DFT results

Al2GaIn2ScN6 (Cm, #8) by rSCAN (remark: doubtful: it includes the strain energy of another functional's geometry) => excess enthalpy over a mechanical mixture of Cm ScGa3Al2N6 and Cm ScIn3Al2N6 0.039 meV per atom